Calculated properties

FeCoIn intermetallic (I4mm) / DFT (r2SCAN) / ΔE_f: 0.1 eV atom⁻¹
HgAg₂SiSeTe₃ (Cm) / DFT (r2SCAN) / hole effective mass m_h* harmonically averaged over directions: 0.184 m₀